Simulation summary

Within r²SCAN+rVV10, an isolated Ag adatom on free-standing 1H-phase monolayer MoS₂ with one S vacancy in the top surface, strained biaxially by +4% (tensile) (adsorbed from above) is found to have a QB(Ag) of 0.07 e, an Ag magnetic moment (Hirshfeld) of 0.06 μ_B, a total magnetic moment of 1 μ_B and a r_min(Ag–Mo) of 2.79 Å. single Ag atom on freestanding graphene containing a C monovacancy at 4% biaxial tension (adsorbed state, relaxed) was studied in r²SCAN+rVV10, where its QB(Ag) equals 0.51 e and its r_min(Ag–C) equals 2.10 Å.